Computed values

Compound & Space group & Case & Theory & Remark & Result \\
\hline
amorphous InGaZnO4 of low density (5.53 g/cm³) & - & Ga atom (bonded to 4 O; 3.95 Å from the defect) at interstitial H (charge -1; as H on metal; nearest metals Zn at 1.8 Å, In at 1.9 Å, Zn at 2.5 Å, Ga at 2.8 Å and In at 3.1 Å) & DFT (r2SCAN) & not checked against measurements; a learned potential made the glass; usually not the lowest form at this charge; without the cell's charged background, about 0.2 eV higher per unit of positive charge; with the core hole its sign may differ & initial-state Ga 1s binding-energy shift (relative to its element's mean in the defect-free film) -0.08 eV; initial-state Ga 1s binding-energy shift (relative to the same atom without the defect) -0.39 eV \\
amorphous SiO2 surface with an OH density of 4.1 nm⁻² & - & reaction [C5H9O2]* + MoO2Cl2 → Cl* + [C5H9O2]MoO2Cl at a full inhibitor layer of pivalic acid (bound by tBuCOOH + OH* → C5H9O2* + H2O; 2.8 per nm²), less one molecule per cell,, in-plane cell area 1.45 nm² & rev-vdW-DF2//r2SCAN+rVV10 & not checked against measurements; one patch of a glass that a learned potential made; the slab has a lower form & transition-state energy (relative to the separated reactants) 1.02 eV; activation barrier (from the adsorbed state) 1.48 eV; reaction energy (from the separated reactants to the adsorbed products) 0.66 eV; reaction energy (from the separated reactants to the separated products) 0.40 eV \\
Mo(321)-mediated conversion of the SiOC(CH3)(CHC(CH3)(O)) adsorbate to acetylacetonate and Si adspecies & - & acac: acetylacetonate & RPBE//rev-vdW-DF2 & not checked against measurements & reaction energy (each species adsorbed separately) -0.59 eV \\
thermal ALD of Ru on Ru(0001) from Ru(dmbd)(CO)3, then chd & - & doses: 10 Pa for 2 s then 100 Pa for 10 s, with 5 s purges, chd: 1,3-cyclohexadiene, dmbd: 2,3-dimethylbutadiene & a mean-field microkinetic model on RPBE//rev-vdW-DF2 (worse than guessing on published processes) & this model missed its lab check; the model has no sink for the precursor's carbon, so any that stays limits growth; no growth of Ru, with solid C favoured; that may be false, as this functional puts deposition too far uphill; not yet steady & net Ru growth per cycle (300 °C) 0.00 atoms/nm²; net Ru growth per cycle (400 °C) 0.0077 atoms/nm² \\
hydroxylated monoclinic HfO2(-111), with 2.3 terminal OH and 2.3 bridging OH per nm² & - & C atom (bonded to 3 H and N; one of 8 alike) of intact adsorbed Zr(NMe2)4, coverage 0.76 per nm² & HSE06 ΔSCF on r2SCAN+rVV10 geometries & its lab check passed, but had no case like this; at best metastable, as a reacted form is lower & core-level C 1s binding energy (from the vacuum level of the adsorbate-free surface, calibrated to one measured line) 290.12 eV \\
silicon & - & (O_i–C_Si) defect complex, charge 0, Cs symmetry, local vibrational mode: the 2nd highest of 5 & DFT (r2SCAN) & - & isotope shift of the harmonic wavenumber (¹³C in place of ¹²C at the defect's C) -18.1 cm-1; isotope shift of the harmonic wavenumber (³⁰Si in place of ²⁸Si at a Si 1.61 Å from the defect's O) -3.2 cm-1 \\
oxidation of the Si–H bond in the silicon cluster model Si(SiH3)(OH)2–H by aqueous H2O2 & - & 3 extra explicit H2O, [etchant] = 1 M, multistep oxidation pathway & DLPNO-CCSD(T)/CBS//B3LYP-D4 plus ωB97M-V/SMD solvation & this method missed its lab check; the change with temperature is unreliable & log10 of the Eyring rate per bond in s⁻¹ (80 °C, 1 mol/L of etchant) -6.8 \\
tetragonal strontium titanate & #140 & V_Ti center, charge -3, spin 1/2, about C1 symmetry, nucleus: Sr with 12 O at 2.44 to 2.97 Å, 2.44 Å from the atom with the most spin, mean of 2 alike & DD-PBE0 on HSE06 geometries & this charge is never the stable one; some of the distortion may be the host's own & quadrupole coupling eQVzz/h of ⁸⁷Sr -31.1 MHz; net spin on the atom (in its Voronoi cell) -0.004 electrons \\